DFT results

Q: What does optB88-vdW give for the (10-11) surface plane of calcium gold germanide (Ca4Au2Ge) (space group No. 166) (12.9 Å film) (remark: doubtful: it includes the strain energy of another functional's geometry)?
A: The surface energy is 0.98 J/m2.

Q: What does GGA-PBEsol give for the (100) surface of AgInGeO4 (space group I-4) (5.4 Å film)?
A: The surface energy is 0.72 J/m2.

Task: estimate the r²SCAN result for the (10-10) surface plane of lanthanum aluminum telluride (La6AlTe2) (space group No. 189) (7.5 Å film).
Answer: surface energy 0.70 J/m2

Task: estimate the HISS result for the (11-20) surface of Ca2NCl (space group P63/mmc) (3.6 Å film) (remark: doubtful: it includes the strain energy of another functional's geometry).
Answer: surface energy 0.74 J/m2

Q: What does r²SCAN give for the (010) surface of Y2ScAu (space group Imm2) (5.1 Å film)?
A: The surface energy is 1.05 J/m2.

Q: What does PET-OMAD-S (machine-learned potential) give for the (110) surface of YScAgZn (space group F-43m) (4.9 Å film)?
A: The surface energy is 1.03 J/m2.

Task: estimate the r2SCAN+rVV10 result for the (11-20) surface plane of potassium scandium selenide (KScSe2) (space group No. 166) (3.9 Å film).
Answer: surface energy 0.47 J/m2

Q: What does SCAN+rVV10 give for the (100) surface plane of Mo2CoNi intermetallic (space group No. 139) (5.5 Å film) (remark: doubtful: it includes the strain energy of another functional's geometry)?
A: The surface energy is 3.23 J/m2.

Q: What does r2SCAN+D3(BJ)-ATM give for the (100) surface plane of niobium titanium carbide (Nb2Ti3C5) (space group No. 12) (8.9 Å film)?
A: The surface energy is 4.15 J/m2.

Q: What does r²SCAN give for the (0001) surface plane of Ag3Sn intermetallic (space group No. 194) (7.1 Å film)?
A: The surface energy is 0.72 J/m2.

Q: What does HSE give for the (11-20) surface plane of copper cobalt sulfide (CuCoS2) (space group No. 166) (8.3 Å film) (remark: doubtful: it includes the strain energy of another functional's geometry)?
A: The surface energy is 0.87 J/m2.

Q: What does HSE give for the Sc4GeTe4 (110) surface (space group No. 12) (7.6 Å film) (remark: doubtful: it includes the strain energy of another functional's geometry)?
A: The surface energy is 0.95 J/m2.

Q: What does r2SCAN+SOC give for the (10-11) surface of RhPt4 (space group R-3m) (9.5 Å film) (remark: doubtful: it includes the strain energy of another functional's geometry)?
A: The surface energy is 2.06 J/m2.

Q: What does HSE give for the L12 MgPt3 (111) surface (9.0 Å film) (remark: doubtful: it includes the strain energy of another functional's geometry)?
A: The surface energy is 1.62 J/m2.

Q: What does HSE give for the (10-11) surface plane of RuIr4 intermetallic (space group No. 166) (7.0 Å film) (remark: doubtful: it includes the strain energy of another functional's geometry)?
A: The surface energy is 3.23 J/m2.

Task: estimate the HSE12 result for the (100) surface plane of IrCuZnGa intermetallic (space group No. 119) (9.5 Å film) (remark: doubtful: it includes the strain energy of another functional's geometry).
Answer: surface energy 1.52 J/m2